At the r2SCAN meta-GGA level, an O vacancy near the interface of SiO2 on the polar faces of GaN (1.8 Å into the amorphous SiO2 from interface 2, the N face, (000-1), of GaN against SiO2, at a site bonded to 1 Ga + 1 Si) (remark: one site in one model; a metastable level in HSE06; the defect moves or rebonds away from this site; not converged with the cell's size; the same calculation in HSE06 missed its lab check) shows a transition level above valence band of GaN (+2/+1) of 2.15 eV and a transition level above valence band of GaN (+1/0) of 0.77 eV.